We ran r2SCAN+U on Mg30NiAlO32 (P4/mmm) and found that its Ni magnetic moment is 0.92 Bohr magnetons. We ran r²SCAN on LiPtCd2 (Fm-3m) and found that its occupation n_5d per Pt atom is 9.4, its Pt 5d-band center vs. EF (occupied states) is -2.94 eV, its occupation n_4d per Cd atom is 10 and its Cd 4d-band center vs. EF (occupied states) is -9.04 eV.